First-principles data

[a mean-field microkinetic model on r2SCAN+rVV10//rev-vdW-DF2 (worse than guessing on published processes)] thermal ALD of TiSi2 on Si-terminated C54-TiSi2(111) from Ti(CH3)2Cp2, then SiH3CH3, doses: 10 Pa for 2 s then 100 Pa for 10 s, with 5 s purges (remark: this model missed its lab check; the model has no sink for the precursor's carbon, so any that stays limits growth; saturation is unsure, as dense layers rebuild the surface; no growth of TiSi2, with solid SiC favoured; that may be false, as this functional puts deposition too far uphill): net Si growth per cycle (400 °C) = 0.00 atoms/nm², net Ti growth per cycle (400 °C) = 0.00 atoms/nm²